r2SCAN with HSE06 band edges gives Ca on Sn's site in Ca6SnO8 (Fm-3m) (remark: further charges may be stable) an E(−/2−) - E_VBM of 2.01 eV and an E_CBM - E(−/2−) of 2.90 eV.
DD-RSH-CAM gives O vacancy in Sr2ZnMoO6 (I4/m) (site 8h at 0.22 0.3 0) (remark: further charges may be stable) an E(2+/+) - E_VBM of 3.73 eV and an E_CBM - E(2+/+) of 0.97 eV.
r2SCAN with HSE06 band edges gives Ta-site vanadium in Aurivillius-phase Bi2O9SrTa2 (Cmc2_1) (remark: further charges may be stable) an E(2+/0) - E_VBM of 0.89 eV, an E_CBM - E(2+/0) of 2.86 eV, an acceptor ionization energy (0/−) of 2.39 eV, an E_CBM - E(0/−) of 1.36 eV, an E(−/2−) - E_VBM of 3.18 eV and an E_CBM - E(−/2−) of 0.57 eV.
r2SCAN with HSE06 band edges gives Dy on Cd's site in CdZn4O5 (I-4m2) (remark: 4f levels left out) an E(+/0) - E_VBM of 1.86 eV and a donor ionization energy (+/0) of 0.02 eV.
HSE06 gives interstitial P (P(i)) in AgCaP (P-62m) (remark: further charges may be stable) an acceptor ionization energy (0/−) of 0.02 eV and an E_CBM - E(0/−) of 0.13 eV.
r2SCAN with HSE06 band edges predicts that interstitial O (O(i)) in orthorhombic-I HfO2 (Pbca) has an E(2+/+) - E_VBM of 0.70 eV, an E_CBM - E(2+/+) of 5.27 eV, an E(+/0) - E_VBM of 0.95 eV, a donor ionization energy (+/0) of 5.02 eV, an E(0/2−) - E_VBM of 2.41 eV and an E_CBM - E(0/2−) of 3.56 eV.
HSE06 gives Si-site Ni (NiSi) in Se2Si (I-42d) an E(+/0) - E_VBM of 0.02 eV, a donor ionization energy (+/0) of 3.25 eV, an acceptor ionization energy (0/−) of 0.75 eV, an E_CBM - E(0/−) of 2.52 eV, an E(−/2−) - E_VBM of 1.61 eV and an E_CBM - E(−/2−) of 1.67 eV.
HSE06 gives O-site Cl (ClO) in Bi6O12W (R-3) (Wyck. 18f, x/a = 0.04, y/b = 0.17, z/c = 0.88) (remark: further charges may be stable) an E(+/0) - E_VBM of 2.89 eV and a donor ionization energy (+/0) of 0.44 eV.
HSE06 gives Bi-site Sn (SnBi) in BiCu2LaO2S2 (P4mm) an acceptor ionization energy (0/−) of 0.02 eV and an E_CBM - E(0/−) of 1.40 eV.
r2SCAN with HSE06 band edges predicts that the H interstitial (H(i)) in B2Ca2O7Si (P-42_1m) has an E(+/−) - E_VBM of 4.27 eV and an E_CBM - E(+/−) of 3.45 eV.
r2SCAN+rVV10 with HSE06 band edges predicts that S on As's site in LaAs2 (P21/c) (site 4e at 0.46 0.15 0.67) (remark: further charges may be stable) has an E(+/−) - E_VBM of 0.06 eV and an E_CBM - E(+/−) of 0.34 eV.
DD-RSH-CAM gives the H interstitial (H(i)) in ilmenite-type MgO3Sn (R-3) an E(+/−) - E_VBM of 5.71 eV and an E_CBM - E(+/−) of 0.32 eV.
r2SCAN+rVV10 with HSE06 band edges predicts that In-site Ir (IrIn) in zincblende AsIn has an E(2+/+) - E_VBM of 0.09 eV, an E_CBM - E(2+/+) of 0.34 eV, an E(+/0) - E_VBM of 0.41 eV and a donor ionization energy (+/0) of 0.02 eV.
HSE06 gives a C vacancy (VC) in B12C2Mg (Imma) an E(−/2−) - E_VBM of 2.23 eV and an E_CBM - E(−/2−) of 0.71 eV.
DD-RSH-CAM predicts that a F vacancy (VF) in AsF6In (R-3) (remark: further charges may be stable) has an E(+/0) - E_VBM of 2.40 eV, a donor ionization energy (+/0) of 4.34 eV, an acceptor ionization energy (0/−) of 3.02 eV and an E_CBM - E(0/−) of 3.72 eV.
r2SCAN+rVV10 with HSE06 band edges predicts that Mo on the Te site (MoTe) in CdMoO6Te (P-42_1m) (remark: further charges may be stable) has an E(2+/+) - E_VBM of 2.38 eV, an E_CBM - E(2+/+) of 1.94 eV, an E(+/0) - E_VBM of 2.94 eV, a donor ionization energy (+/0) of 1.38 eV, an acceptor ionization energy (0/−) of 3.37 eV and an E_CBM - E(0/−) of 0.96 eV.